DFT results

formula, system, functional, remark, "trap energy ET − EV for the +5/+4 transition, with respect to the a-InGaZnO4 valence band [eV]"
O vacancy with added N near the amorphous SiO2/amorphous InGaZnO4 interface, "d_int = 1.3 Å (in a-InGaZnO4, from interface #1)", HISS, one site in one model; a metastable level in HSE06; the passivant doesn't stay bonded at the defect; includes a wider rearrangement of the stack; an unsure charge correction; the same calculation in HSE06 missed its lab check, 2.42